First-principles data

Crystal & Case & Functional & Remark & Result \\
\hline
dried amorphous SiO2, with strained, exposed Si and 1.4 free OH per nm² & C atom (bonded to H and 2 C, and to Si of the surface) of intact adsorbed MgCp2, coverage 0.69 per nm² & HSE06 ΔSCF on r2SCAN+rVV10 geometries & not checked against measurements; one small patch, and a learned potential made the glass; the surface is metastable, as it has a lower form; partly dissociated, with a bond stretched by over 18%; at best metastable, as a reacted form is lower & shift in carbon 1s binding energy from that of carbon bonded to H, 2 C and Mg in gaseous bis(cyclopentadienyl)magnesium 0.78 eV \\
bare α-Al2O3 (0001) substrate & C atom (bonded to 3 H and B; C-B 1.62 Å) of intact adsorbed BMe3, coverage 0.73 per nm² & r2SCAN ΔSCF on r2SCAN+rVV10 geometries & not checked against measurements & core-level C 1s binding-energy shift (relative to C bonded to 3 H and B in gaseous BMe3) -1.39 eV; initial-state part of the C 1s shift (relative to C bonded to 3 H and B in gaseous BMe3) -0.17 eV; final-state (screening) part of the C 1s shift (relative to C bonded to 3 H and B in gaseous BMe3) -1.22 eV \\
SiO2 on 4H-SiC(1-100) & C atom (bonded to 4 Si at 1.80 to 1.91 Å; 1.8 Å from the defect's centre; 0.3 Å into the 4H-SiC from the interface) at a Si dangling bond (backed by three C) (charge +1; 0.6 Å into the 4H-SiC from the interface) in a stack & PBEsol ΔSCF on HSE06 geometries & atoms' shifts narrowly missed their lab check; one small model of the interface & ΔBE(C 1s) vs. the interior average of defect-free 4H-SiC 1.11 eV; C 1s initial-state shift with respect to the average binding energy in the interior of the 4H-SiC without the defect 0.97 eV; final-state contribution to the C 1s core-level shift relative to the mean line inside defect-free 4H-SiC 0.14 eV \\
β-Si3N4(0001) (6.0 NH2/nm², 6.0 NH/nm²) & C atom (in a molecule with no bond to the surface; bonded to 2 H, O and C; one of 4 alike) of intact adsorbed Si(OEt)4, coverage 0.67 per nm² & r2SCAN ΔSCF on r2SCAN+rVV10 geometries & not checked against measurements & C 1s CLS relative to the free Si(OEt)4 molecule, C bound to 2 H, O and C -0.97 eV; initial-state part of the C 1s shift (relative to C bonded to 2 H, O and C in gaseous Si(OEt)4) -0.03 eV; final-state (screening) part of the C 1s shift (relative to C bonded to 2 H, O and C in gaseous Si(OEt)4) -0.94 eV \\